## polar dissociation of an isolated Ru(C₂H₄)(CO) molecule to Ru(C₂H₄)⁻ and CO⁺ by electron impact
ωB97M-V//ωB97X-D3(BJ) results
remark: not checked against measurements; a ground state's spin is unsure; spin-contaminated
thermochemical threshold at 0 K: 15.49 eV